According to r²SCAN+rVV10, Ge34Se46Te20 glass (remark: a learned potential made the glass; this method failed its lab check; its conductivities tend to be low) has an AF thermal conductivity at 100 K of 0.126 W m⁻¹ K⁻¹, an AF thermal conductivity at 150 K of 0.134 W m⁻¹ K⁻¹, an AF thermal conductivity at 200 K of 0.137 W m⁻¹ K⁻¹, an AF thermal conductivity at 250 K of 0.139 W m⁻¹ K⁻¹, an AF thermal conductivity at 400 K of 0.141 W m⁻¹ K⁻¹ and an AF thermal conductivity at 500 K of 0.142 W m⁻¹ K⁻¹.

At the r²SCAN+rVV10 level, Zn0.46Sn0.23In0.17W0.14O1.595 glass (remark: a learned potential made the glass; this method failed its lab check; its conductivities tend to be low) shows an AF thermal conductivity at 100 K of 0.411 W m⁻¹ K⁻¹, an AF thermal conductivity at 150 K of 0.533 W m⁻¹ K⁻¹, an AF thermal conductivity at 200 K of 0.615 W m⁻¹ K⁻¹, an AF thermal conductivity at 250 K of 0.671 W m⁻¹ K⁻¹, an AF thermal conductivity at 400 K of 0.758 W m⁻¹ K⁻¹ and an AF thermal conductivity at 500 K of 0.784 W m⁻¹ K⁻¹.

At the r²SCAN+rVV10 level, La0.73Y0.18Ba0.09O1.455 glass (remark: a learned potential made the glass; this method failed its lab check; its conductivities tend to be low) shows an AF thermal conductivity at 600 K of 0.760 W m⁻¹ K⁻¹.

At the r²SCAN+rVV10 level, Y0.83Si0.17O1.585 glass (remark: a learned potential made the glass; this method failed its lab check; its conductivities tend to be low) shows an AF thermal conductivity at 100 K of 0.470 W m⁻¹ K⁻¹, an AF thermal conductivity at 150 K of 0.632 W m⁻¹ K⁻¹, an AF thermal conductivity at 200 K of 0.738 W m⁻¹ K⁻¹, an AF thermal conductivity at 250 K of 0.808 W m⁻¹ K⁻¹, an AF thermal conductivity at 400 K of 0.913 W m⁻¹ K⁻¹ and an AF thermal conductivity at 500 K of 0.943 W m⁻¹ K⁻¹.

At the r²SCAN+rVV10 level, Al0.66Hf0.24Y0.1O1.62 glass (remark: a learned potential made the glass; this method failed its lab check; its conductivities tend to be low) shows an AF thermal conductivity at 100 K of 0.411 W m⁻¹ K⁻¹, an AF thermal conductivity at 150 K of 0.620 W m⁻¹ K⁻¹, an AF thermal conductivity at 200 K of 0.785 W m⁻¹ K⁻¹, an AF thermal conductivity at 250 K of 0.909 W m⁻¹ K⁻¹, an AF thermal conductivity at 400 K of 1.12 W m⁻¹ K⁻¹ and an AF thermal conductivity at 500 K of 1.19 W m⁻¹ K⁻¹.

At the r²SCAN+rVV10 level, Ta0.54Si0.18Hf0.17Al0.11O2.215 glass (remark: a learned potential made the glass; this method failed its lab check; its conductivities tend to be low) shows an AF thermal conductivity at 100 K of 0.333 W m⁻¹ K⁻¹, an AF thermal conductivity at 150 K of 0.446 W m⁻¹ K⁻¹, an AF thermal conductivity at 200 K of 0.529 W m⁻¹ K⁻¹, an AF thermal conductivity at 250 K of 0.592 W m⁻¹ K⁻¹, an AF thermal conductivity at 400 K of 0.705 W m⁻¹ K⁻¹ and an AF thermal conductivity at 500 K of 0.744 W m⁻¹ K⁻¹.

According to r²SCAN+rVV10, As35Sb12Te53 glass (remark: a learned potential made the glass; this method failed its lab check; its conductivities tend to be low) has an AF thermal conductivity at 100 K of 0.129 W m⁻¹ K⁻¹, an AF thermal conductivity at 150 K of 0.134 W m⁻¹ K⁻¹, an AF thermal conductivity at 200 K of 0.136 W m⁻¹ K⁻¹, an AF thermal conductivity at 250 K of 0.136 W m⁻¹ K⁻¹, an AF thermal conductivity at 400 K of 0.137 W m⁻¹ K⁻¹ and an AF thermal conductivity at 500 K of 0.138 W m⁻¹ K⁻¹.

According to r²SCAN+rVV10, Hf0.93Al0.07OxNy glass (N/(N+O) = 0.31) (remark: a learned potential made the glass; this method failed its lab check; its conductivities tend to be low) has an AF thermal conductivity at 600 K of 0.992 W m⁻¹ K⁻¹.

At the r²SCAN+rVV10 level, C0.63B0.32H0.05 glass (mass density 2.732 g cm⁻³) (remark: a learned potential made the glass; the glass is under strong stress; this method failed its lab check; its conductivities tend to be low) shows an AF thermal conductivity at 100 K of 0.448 W m⁻¹ K⁻¹, an AF thermal conductivity at 150 K of 0.856 W m⁻¹ K⁻¹, an AF thermal conductivity at 200 K of 1.27 W m⁻¹ K⁻¹, an AF thermal conductivity at 250 K of 1.63 W m⁻¹ K⁻¹, an AF thermal conductivity at 400 K of 2.38 W m⁻¹ K⁻¹ and an AF thermal conductivity at 500 K of 2.66 W m⁻¹ K⁻¹.

At the r²SCAN+rVV10 level, H0.48Si0.3N0.22 glass (mass density 2.353 g cm⁻³) (remark: a learned potential made the glass; the glass is under strong stress; this method failed its lab check; its conductivities tend to be low) shows an AF thermal conductivity at 100 K of 0.394 W m⁻¹ K⁻¹, an AF thermal conductivity at 150 K of 0.563 W m⁻¹ K⁻¹, an AF thermal conductivity at 200 K of 0.692 W m⁻¹ K⁻¹, an AF thermal conductivity at 250 K of 0.797 W m⁻¹ K⁻¹, an AF thermal conductivity at 400 K of 1.01 W m⁻¹ K⁻¹ and an AF thermal conductivity at 500 K of 1.10 W m⁻¹ K⁻¹.

At the r²SCAN+rVV10 level, an amorphous solid of 13.0% La2O3, 24.0% B2O3, 10.0% SiO2, 53.0% MgO by moles (remark: a learned potential made the glass; this method failed its lab check; its conductivities tend to be low) shows an AF thermal conductivity at 600 K of 0.848 W m⁻¹ K⁻¹.

According to r²SCAN+rVV10, Sn0.53Ga0.25In0.22O1.765 glass (remark: a learned potential made the glass; this method failed its lab check; its conductivities tend to be low) has an AF thermal conductivity at 600 K of 0.945 W m⁻¹ K⁻¹.

At the r²SCAN+rVV10 level, Si0.75Zr0.25OxNy glass (N/(N+O) = 0.62) (remark: a learned potential made the glass; this method failed its lab check; its conductivities tend to be low) shows an AF thermal conductivity at 600 K of 1.21 W m⁻¹ K⁻¹.

At the r²SCAN+rVV10 level, amorphous 52.6PbO·42.1BaO·5.3Bi2O3 (remark: a learned potential made the glass; this method failed its lab check; its conductivities tend to be low) shows an AF thermal conductivity at 100 K of 0.217 W m⁻¹ K⁻¹, an AF thermal conductivity at 150 K of 0.265 W m⁻¹ K⁻¹, an AF thermal conductivity at 200 K of 0.298 W m⁻¹ K⁻¹, an AF thermal conductivity at 250 K of 0.320 W m⁻¹ K⁻¹, an AF thermal conductivity at 400 K of 0.350 W m⁻¹ K⁻¹ and an AF thermal conductivity at 500 K of 0.359 W m⁻¹ K⁻¹.

According to r²SCAN+rVV10, C0.56H0.44 glass (mass density 1.587 g cm⁻³) (remark: a learned potential made the glass; this method failed its lab check; its conductivities tend to be low) has an AF thermal conductivity at 600 K of 1.02 W m⁻¹ K⁻¹.

At the r²SCAN+rVV10 level, amorphous Zn36Sn31In20W13 oxide (remark: a learned potential made the glass; this method failed its lab check; its conductivities tend to be low) shows an AF thermal conductivity at 600 K of 0.820 W m⁻¹ K⁻¹.

At the r²SCAN+rVV10 level, amorphous Hf78Sc22 oxide (remark: a learned potential made the glass; this method failed its lab check; its conductivities tend to be low) shows an AF thermal conductivity at 100 K of 0.401 W m⁻¹ K⁻¹, an AF thermal conductivity at 150 K of 0.566 W m⁻¹ K⁻¹, an AF thermal conductivity at 200 K of 0.692 W m⁻¹ K⁻¹, an AF thermal conductivity at 250 K of 0.783 W m⁻¹ K⁻¹, an AF thermal conductivity at 400 K of 0.930 W m⁻¹ K⁻¹ and an AF thermal conductivity at 500 K of 0.975 W m⁻¹ K⁻¹.

According to r²SCAN+rVV10, amorphous B51C49 at 1.772 g/cm³ (remark: a learned potential made the glass; this method failed its lab check; its conductivities tend to be low) has an AF thermal conductivity at 100 K of 0.397 W m⁻¹ K⁻¹, an AF thermal conductivity at 150 K of 0.690 W m⁻¹ K⁻¹, an AF thermal conductivity at 200 K of 0.964 W m⁻¹ K⁻¹, an AF thermal conductivity at 250 K of 1.20 W m⁻¹ K⁻¹, an AF thermal conductivity at 400 K of 1.65 W m⁻¹ K⁻¹ and an AF thermal conductivity at 500 K of 1.82 W m⁻¹ K⁻¹.

At the r²SCAN+rVV10 level, amorphous Ga36In32Zn32 oxide (remark: a learned potential made the glass; this method failed its lab check; its conductivities tend to be low) shows an AF thermal conductivity at 600 K of 0.863 W m⁻¹ K⁻¹.

At the r²SCAN+rVV10 level, As8Ge14Te78 glass (remark: a learned potential made the glass; this method failed its lab check; its conductivities tend to be low) shows an AF thermal conductivity at 600 K of 0.127 W m⁻¹ K⁻¹.

At the r²SCAN+rVV10 level, amorphous La50Ti50 oxide (remark: a learned potential made the glass; this method failed its lab check; its conductivities tend to be low) shows an AF thermal conductivity at 600 K of 0.929 W m⁻¹ K⁻¹.

According to r²SCAN+rVV10, Hf0.51Zr0.29Lu0.12Si0.08OxNy glass (N/(N+O) = 0.29) (remark: a learned potential made the glass; this method failed its lab check; its conductivities tend to be low) has an AF thermal conductivity at 600 K of 0.919 W m⁻¹ K⁻¹.

At the r²SCAN+rVV10 level, amorphous Al54Y31Si15 oxide (remark: a learned potential made the glass; this method failed its lab check; its conductivities tend to be low) shows an AF thermal conductivity at 100 K of 0.454 W m⁻¹ K⁻¹, an AF thermal conductivity at 150 K of 0.656 W m⁻¹ K⁻¹, an AF thermal conductivity at 200 K of 0.803 W m⁻¹ K⁻¹, an AF thermal conductivity at 250 K of 0.908 W m⁻¹ K⁻¹, an AF thermal conductivity at 400 K of 1.08 W m⁻¹ K⁻¹ and an AF thermal conductivity at 500 K of 1.14 W m⁻¹ K⁻¹.

At the r²SCAN+rVV10 level, amorphous 84TiO2·16ZrO2 (remark: a learned potential made the glass; this method failed its lab check; its conductivities tend to be low) shows an AF thermal conductivity at 600 K of 1.44 W m⁻¹ K⁻¹.